Calculated properties

## β-dichromium nitride(10-10) slab, thickness t = 16.3 Å
HSE12s results
work function: 4.49 eV
experiment: Cr2N (P-31m): work function 3.45 eV (film, ion-plasma coating, glow-discharge cleaned, contact potential difference)